Simulation summary

## low-density amorphous InGaZnO4 (4.75 g/cm³), O atom (bonded to 2 In and 1 Ga; 3.57 Å from the defect) at an O vacancy holding two H (charge +2; as one H on metal and a hydroxyl; the missing O was bonded to 1 In, 1 Ga and 1 Zn; nearest metals Ga at 1.8 Å, In at 2.1 Å, Zn at 2.6 Å, Ga at 3.1 Å and Zn at 3.8 Å)
LAK on r2SCAN geometries results
remark: such values missed their lab check; a learned potential made the glass
C_Q(¹⁷O): 5.41 MHz